formula  space group  case  method  remark  result
the reaction Mo(N(CH3)2)4* + H* → Mo(N(CH3)2)3* + HN(CH3)2* on Mo(110) precovered with 11.4 H per nm²  -  1.75 nm² cell  harmonic transition-state theory on rev-vdW-DF2  this method missed its lab check on clean surfaces' barriers; may be too fast, as any rise to the separated fragments isn't counted  log10 k_fwd (s⁻¹ per site, unit coverages) at 200 °C -1.9; log10 k_fwd (s⁻¹ per site, unit coverages) at 300 °C 0.7; log10 k_fwd (s⁻¹ per site, unit coverages) at 400 °C 2.5
Al-terminated D513 Ni2Al3(10-10) with a flat, clean surface  -  minimal surface repeat unit  r²SCAN  not checked against measurements  share of reflected electrons that change band 0.51
gaseous Ag(NMe2)  -  -  PBE0-D3(BJ)  -  electric dipole moment 2.73 D; HOMO energy level -5.14 eV; theoretical HOMO/LUMO gap, ΔEH-L 2.78 eV; E_ZPVE 210.8 kJ mol⁻¹; standard molar entropy at 298 K 322 J/(mol K); strongest IR band position (harmonic) 2927 cm-1
[1-210](20-25) STGB of hcp Re  -  -  PBEsol  not checked against measurements; a lower structure may exist; the work of separation may be too high; may not be converged  ideal work of separation 6.25 J/m^2
reaction TiO(OH)⁺(g) → TiO(g) + OH⁺(g)  -  -  ωB97M-V//ωB97X-D3(BJ)  not checked against measurements  dissociation energy D_0 10.43 eV
CuAl2  I4/mcm, No. 140  C_i-H_i defect pair, theta-phase crystal structure, 96 atomic sites per supercell  r²SCAN  not checked against measurements; only an order of magnitude, with no vibrational entropy  log₁₀ K_pair at 100 °C (dilute-limit equilibrium ratio of pair concentration to the product of isolated-solute concentrations, all per host atom) 3.1; log₁₀ K_pair at 400 °C (dilute-limit equilibrium ratio of pair concentration to the product of isolated-solute concentrations, all per host atom) 2.3
bare (111)-oriented rhodium surface  -  Cl atom (bonded to Ti, and to 2 Rh of the surface; one of 2 alike) of intact adsorbed TiCl4, surface coverage 1.01 nm⁻²  r2SCAN on r2SCAN+rVV10 geometries  -  ground-state q_Bader(Cl) -0.54 e; final-state Bader charge of Cl, including the core-hole charge -0.05 e; gain in QTAIM electron population of the adsorbate due to the core hole (exaggerates the charge transfer) 0.62
the gas-phase dissociative electron attachment e⁻ + AsH2(OMe) → AsH2⁻ + OCH3  -  -  ωB97M-V//ωB97X-D3(BJ)  not checked against measurements  minimum energy thermochemically required for the reaction at 0 K 1.58 eV
Si3Ge (P-4m2) with Bi on 2.08% of the Ge sites (2.5×10²⁰ cm⁻³)  -  ordered alloy, periodic array of neutral dopants, at the undoped r2SCAN lattice, no spin-orbit coupling  LAK on r2SCAN geometries  not checked against measurements  root-mean-square matrix element for electron scattering by dopants, multiplied by the cell volume, at wavevector transfer 0.38 Å⁻¹ and 0.18 eV from the band edge 110 eV Å³
reaction Ti(CH3CH(CH3)O)2(NH3)* → Ti(CH3CH(CH3)O)2(NH2)* + H* on N/Ti-terminated TiN(100)  -  -  harmonic transition-state theory on r2SCAN+rVV10//rev-vdW-DF2  the same calculation in rev-vdW-DF2 missed its lab check on barriers; the barrier may be too low, as DFT didn't follow the whole path  log₁₀ of the forward rate constant kf (s⁻¹) at 200 °C 9.0; log₁₀ of the forward rate constant kf (s⁻¹) at 300 °C 9.5; log₁₀ of the forward rate constant kf (s⁻¹) at 400 °C 9.9; common logarithm of the rate constant of the back reaction in s⁻¹ per site, at 300 °C and unit coverages 4.2
first intermediate in the aqueous cleavage of the Si-Si bond of Si(SiH3)2(OH)-SiH3 (a cluster model of silicon) by water (helped by ethylenediamine)  -  3 further explicit waters, etchant at 1 mol/L, associative path; at this point: adduct  ωB97M-V/SMD//B3LYP-D4  -  WBI of the Si–Si bond to the leaving group 0.91; IAO net charge q(Si) of the central atom 0.77 e; leaving-silicon IAO charge 0.28 e
gaseous InEt(hmds)  -  name: (bis(trimethylsilyl)amido)(ethyl)indium  B2GP-PLYP-D3(BJ)//ωB97X-D3(BJ)  not checked against measurements  vertical ionization potential 6.64 eV; first adiabatic ionization energy 5.56 eV; EA_v 1.22 eV; adiabatic electron affinity 1.88 eV; anion VDE 2.24 eV